compound  space group  case  theory  remark  result
hydroxylated α-Al₂O₃ (0001) facet with bridge-bonded OH at a surface concentration of 15.3/nm²  -  Si atom (in Cl3Si; bonded to 3 Cl, and to O of the surface) of the adsorbed product of the step O-H* + SiCl4 → O-SiCl3* + HCl, at a coverage of 0.73/nm²  r2SCAN on r2SCAN+rVV10 geometries  the product may have lower forms  Bader charge on Si in the ground state 2.99 e; QTAIM charge of Si in the presence of the core hole, including the hole's charge 2.61 e; Bader electrons gained by the adsorbate upon core-hole creation (overestimates the charge transfer) 0.31
α-quartz SiO2  P3221  Zr on Si's site next to a vacancy of Si, charge 0  r2SCAN  -  net Bader charge of one silicon atom located 3.2 Å from the centre of the defect 3.21 e; mean Bader charge per atom for 2 Si atoms lying 3.4 Å from the defect center 3.21 e; mean Bader charge per atom for 2 O atoms lying 3.6 Å from the defect center -1.62 e; net Bader charge of one oxygen atom located 3.8 Å from the centre of the defect -1.61 e; net Bader charge of one oxygen atom located 3.9 Å from the centre of the defect -1.61 e; net Bader charge of one silicon atom located 4.0 Å from the centre of the defect 3.22 e